Simulation summary

[PET-OMAD-S (machine-learned potential)] orthorhombic AgCuO (space group Cmme) (remark: doubtful: the cell and its end members may not have kept one structure): alloy formation enthalpy from the Pn-3m parent compounds Cu2O and Ag2O = -30.46 meV per atom